Computed values

[vdW-DF2] ZnMgC3 (No. 10), (1,1) superlattice: E_form = 0.1 eV atom⁻¹
[DFT-PBEsol] Ni4ZrMg (No. 216): E_form = -0.4 eV atom⁻¹